First-principles data

| crystal | system | functional | remark | result |
|---|---|---|---|---|
| InGaZnO4 in the amorphous phase | In atom (bonded to 5 O; 3.55 Å from the defect) at an O vacancy (charge 0; the missing O was bonded to 2 In and 1 Ga; nearest metals Ga at 1.7 Å, In at 1.9 Å, In at 2.7 Å, In at 3.5 Å and In at 3.6 Å) | HSE06 on r2SCAN geometries | such values missed their lab check, which had only other elements; a learned potential made the glass | quadrupole coupling constant C_Q of ¹¹⁵In 142 MHz |
| amorphous indium gallium zinc oxide with an atomic ratio of In:Ga:Zn = 5:1:3 | In atom (bonded to 5 O; 3.46 Å from the defect) at an O vacancy holding two H (charge 0; as two H on metals; the missing O was bonded to 3 In and 1 Zn; nearest metals In at 2.0 Å, In at 2.5 Å, Zn at 2.5 Å, In at 2.7 Å and In at 2.8 Å) | r²SCAN | such values missed their lab check, which had only other elements; a learned potential made the glass; includes a lasting rearrangement of the glass | quadrupole coupling constant C_Q of ¹¹⁵In -177 MHz; ηQ 0.35 |
| amorphous indium gallium zinc oxide with an atomic ratio of In:Ga:Zn = 4:1:1 | In atom (bonded to 4 O; to 5 O without the defect; 3.38 Å from the defect) at an O vacancy (charge +2; the missing O was bonded to 4 In; nearest metals In at 2.2 Å, In at 2.2 Å, In at 2.7 Å, In at 3.4 Å and In at 3.7 Å) | LAK on r2SCAN geometries | such values missed their lab check, which had only other elements; a learned potential made the glass; includes a lasting rearrangement of the glass; the sign means little, as η is near 1 | quadrupole coupling constant C_Q of ¹¹⁵In -235 MHz |
| In2O3 in the amorphous phase | In atom (bonded to 6 O; to 5 O without the defect; 2.89 Å from the defect) at interstitial H (charge +1; as a hydroxyl; nearest metals In at 2.4 Å, In at 2.4 Å, In at 2.8 Å, In at 2.9 Å and In at 3.3 Å) | LAK on r2SCAN geometries | such values missed their lab check, which had only other elements; a learned potential made the glass; the sign means little, as η is near 1 | quadrupole coupling constant C_Q of ¹¹⁵In 179 MHz |
| amorphous indium gallium zinc oxide with an atomic ratio of In:Ga:Zn = 3:1:1 | In atom (bonded to 6 O; 2.67 Å from the defect) at interstitial H (charge -1; as a hydroxyl; nearest metals In at 2.7 Å, In at 2.7 Å, In at 2.9 Å, In at 3.0 Å and Ga at 3.0 Å) | HSE06 on r2SCAN geometries | such values missed their lab check, which had only other elements; a learned potential made the glass; metals trap two of the electrons, and in HSE06 such forms are almost never as stable as charge +1 | quadrupole coupling constant C_Q of ¹¹⁵In -89 MHz |
| amorphous indium gallium zinc oxide with an atomic ratio of In:Ga:Zn = 4:2:3 | In atom (bonded to 6 O at 2.06 to 2.44 Å), defect-free, quenched sample 5 | r2SCAN with semicore states | such values missed their lab check, which had only other elements; a learned potential made the glass; the sign means little, as η is near 1 | quadrupole coupling constant C_Q of ¹¹⁵In -328 MHz |
| In-Ga-O in the amorphous phase (In:Ga at. ratio 1:5) | In atom (bonded to 6 O; 3.97 Å from the defect) at an O vacancy (charge 0; the missing O was bonded to 3 Ga; nearest metals Ga at 1.4 Å, Ga at 1.5 Å, Ga at 2.3 Å, Ga at 2.7 Å and Ga at 3.4 Å) | r²SCAN | such values missed their lab check, which had only other elements; a learned potential made the glass; includes a lasting rearrangement of the glass | quadrupole coupling constant C_Q of ¹¹⁵In -156 MHz; ηQ 0.60 |
| amorphous In-Ga-Zn oxide (In:Ga:Zn = 1:2:1) | In atom (bonded to 6 O; 3.40 Å from the defect) at an O vacancy holding two H (charge +2; as one H on metal and a hydroxyl; the missing O was bonded to 1 In, 2 Ga and 1 Zn; nearest metals Ga at 1.7 Å, Ga at 2.2 Å, In at 2.4 Å, Zn at 2.5 Å and Zn at 3.6 Å) | HSE06 on r2SCAN geometries | such values missed their lab check, which had only other elements; a learned potential made the glass | quadrupole coupling constant C_Q of ¹¹⁵In -256 MHz |
| In-Ga-O in the amorphous phase (In:Ga at. ratio 3:1) | In atom (bonded to 5 O at 2.06 to 2.28 Å), defect-free, quenched sample 3 | r²SCAN | such values missed their lab check, which had only other elements; a learned potential made the glass | quadrupole coupling constant C_Q of ¹¹⁵In -234 MHz; ηQ 0.51 |
| amorphous indium gallium zinc oxide with an atomic ratio of In:Ga:Zn = 2:1:1 | In atom (neighbours O at 2.17, 2.20, 2.21, 2.28 and 2.32 Å; H at 1.79 Å; nearest metal Zn at 2.93 Å; 1.79 Å from the defect) at interstitial H (charge -1; as H on metal; nearest metals In at 1.8 Å, Zn at 2.0 Å, In at 2.8 Å, In at 2.9 Å and Ga at 2.9 Å) | r²SCAN | such values missed their lab check, which had only other elements; a learned potential made the glass; usually not the lowest form at this charge | quadrupole coupling constant C_Q of ¹¹⁵In -243 MHz; ηQ 0.61 |
| amorphous indium gallium zinc oxide with an atomic ratio of In:Ga:Zn = 10:1:1 | In atom (bonded to 4 O at 2.05 to 2.15 Å), defect-free, quenched sample 3 | HSE06 on r2SCAN geometries | such values missed their lab check, which had only other elements; a learned potential made the glass | quadrupole coupling constant C_Q of ¹¹⁵In 204 MHz |
| In-Zn-O in the amorphous phase (In:Zn at. ratio 5:1) | In atom (bonded to 6 O; to 5 O without the defect; 2.32 Å from the defect) at an O vacancy (charge +2; the missing O was bonded to 4 In; nearest metals In at 2.1 Å, In at 2.2 Å, In at 2.3 Å, In at 2.3 Å and In at 3.4 Å) | LAK on r2SCAN geometries | such values missed their lab check, which had only other elements; a learned potential made the glass; includes a lasting rearrangement of the glass | quadrupole coupling constant C_Q of ¹¹⁵In 277 MHz |
| amorphous In-Ga oxide (In:Ga = 1:1) | In atom (neighbours O at 2.04, 2.06, 2.09 and 2.23 Å; H at 1.87 Å; nearest metal Ga at 3.00 Å; 1.87 Å from the defect) at an O vacancy holding one H (charge +1; as H on metal; the missing O was bonded to 3 In; nearest metals In at 2.0 Å, In at 2.1 Å, In at 2.5 Å, Ga at 3.2 Å and In at 3.5 Å) | r²SCAN | such values missed their lab check, which had only other elements; a learned potential made the glass | quadrupole coupling constant C_Q of ¹¹⁵In 250 MHz; ηQ 0.21 |
| In-Zn-O in the amorphous phase (In:Zn at. ratio 2:1) | In atom (bonded to 6 O at 2.11 to 2.26 Å), defect-free, quenched sample 2 | LAK on r2SCAN geometries | such values missed their lab check, which had only other elements; a learned potential made the glass | quadrupole coupling constant C_Q of ¹¹⁵In 157 MHz |
| amorphous indium gallium zinc oxide with an atomic ratio of In:Ga:Zn = 2:2:1 | In atom (bonded to 5 O at 2.04 to 2.53 Å), defect-free, quenched sample 6 | LAK on r2SCAN geometries | such values missed their lab check, which had only other elements; a learned potential made the glass | quadrupole coupling constant C_Q of ¹¹⁵In -218 MHz |
| amorphous indium gallium zinc oxide with an atomic ratio of In:Ga:Zn = 3:1:2 | In atom (bonded to 6 O; 3.55 Å from the defect) at an O vacancy holding one H (charge +1; as H on metal; the missing O was bonded to 3 In and 1 Zn; nearest metals Zn at 1.7 Å, In at 2.2 Å, In at 2.5 Å, In at 2.6 Å and In at 3.4 Å) | r²SCAN | such values missed their lab check, which had only other elements; a learned potential made the glass; includes a lasting rearrangement of the glass | quadrupole coupling constant C_Q of ¹¹⁵In -84 MHz; ηQ 0.79 |
| In-Zn-O in the amorphous phase (In:Zn at. ratio 1:3) | In atom (bonded to 5 O at 2.05 to 2.18 Å), defect-free, quenched sample 3 | r²SCAN | such values missed their lab check, which had only other elements; a learned potential made the glass | quadrupole coupling constant C_Q of ¹¹⁵In 119 MHz; ηQ 0.70 |
| amorphous In-Zn oxide (In:Zn = 1:1) | In atom (bonded to 5 O; 2.76 Å from the defect) at interstitial H (charge -1; as H on metal; nearest metals In at 1.7 Å, In at 1.9 Å, In at 2.7 Å, In at 2.8 Å and In at 3.4 Å) | r²SCAN | such values missed their lab check, which had only other elements; a learned potential made the glass; usually not the lowest form at this charge | quadrupole coupling constant C_Q of ¹¹⁵In -139 MHz; ηQ 0.54 |
| amorphous indium gallium zinc oxide with an atomic ratio of In:Ga:Zn = 5:1:6 | In atom (bonded to 6 O; 3.61 Å from the defect) at an O vacancy (charge +2; the missing O was bonded to 4 In; nearest metals In at 1.8 Å, In at 2.2 Å, In at 2.2 Å, In at 2.8 Å and In at 3.6 Å) | HSE06 on r2SCAN geometries | such values missed their lab check, which had only other elements; a learned potential made the glass; includes a lasting rearrangement of the glass | quadrupole coupling constant C_Q of ¹¹⁵In 264 MHz |